Calculated properties

r²SCAN gives Y2CoP (Amm2) a 4d-projected local density of states at the Fermi level per eV per yttrium atom of 0.55, a 3d-projected local density of states at the Fermi level per eV per cobalt atom of 0.53 and a 3p-projected local density of states at the Fermi level per eV per phosphorus atom of 0.074.